Calculated properties

When Zn4HgTe5 (R3m) is calculated with DFT-LDA, the heat of formation is -0.21 eV per atom.
We ran DFT-LDA on MoMnIrNi (Pmmm) (remark: doubtful: it includes the strain energy of another functional's geometry) and found that its heat of formation is -0.10 eV per atom.
We ran DFT-LDA on Sn2GeSSe5 (P3m1) and found that its heat of formation is -0.28 eV per atom.
When SrZn3Ga (I4mm) is calculated with r²SCAN-L (remark: doubtful: it includes the strain energy of another functional's geometry), the heat of formation is -0.32 eV per atom.